Within DFT-r2SCAN, Hf on Y's site next to a vacancy of O in cubic Y2O3 (Ia-3) (charge -1, on the Y site with 6 O at 2.25 to 2.33 Å) (remark: such values missed their lab check, which had only other elements) is found to have an initial-state ΔBE(Y 3d) vs. defect-free crystal (single atom at r = 2.8 Å from defect center) of -0.13 eV, an initial-state ΔBE(Y 3d) vs. defect-free crystal (single atom at r = 2.9 Å from defect center) of -0.10 eV, an initial-state ΔBE(Y 3d) vs. defect-free crystal (single atom at r = 3.2 Å from defect center) of -0.17 eV, an initial-state ΔBE(Y 3d) vs. defect-free crystal (single atom at r = 3.5 Å from defect center) of -0.12 eV, an initial-state ΔBE(Y 3d) vs. defect-free crystal (single atom at r = 3.9 Å from defect center) of -0.11 eV and an initial-state ΔBE(Y 3d) vs. defect-free crystal (single atom at r = 4.0 Å from defect center) of -0.29 eV.